{"formula": "BSe", "sg": "Cmc2_1", "xc": "r2SCAN+rVV10", "net spin moment [μB/atom]": 0.00}
{"formula": "CoGeO6Te", "sg": "P4_2nm", "xc": "r2SCAN+U", "net spin moment [μB/atom]": 0.00}